Computed values

InSb in Cmc2_1, No. 36, substitutional Ti impurity at the In site (Ti_In), under +3.6% of biaxial strain in the (11-20) plane, 25% Ti / r²SCAN / total spin magnetic moment of the cell 1.041 Bohr magnetons / maximum atom-resolved spin moment 1.060 Bohr magnetons
BaAl2TiO6 in R-3, No. 148, substitutional Ge impurity at the Al site (Ge_Al), 1 in 8 / PW91 / total spin magnetic moment of the cell 1 Bohr magnetons / maximum atom-resolved spin moment 0.265 Bohr magnetons
HfSn3O8 in Cmmm, No. 65, substitutional Al impurity at the Sn site (Al_Sn) (site 1 of 2), 1 in 6 / GGA-PBE (remark: doubtful: the cell isn't fully relaxed) / total spin magnetic moment of the cell 0.003 Bohr magnetons / maximum atom-resolved spin moment 0.000 Bohr magnetons
MgMn4O6 in P-1, Cr substituting for Mn (site 1 of 2), 1 in 12 / r2SCAN+rVV10 / total spin magnetic moment of the cell 3 Bohr magnetons / maximum atom-resolved spin moment 3.803 Bohr magnetons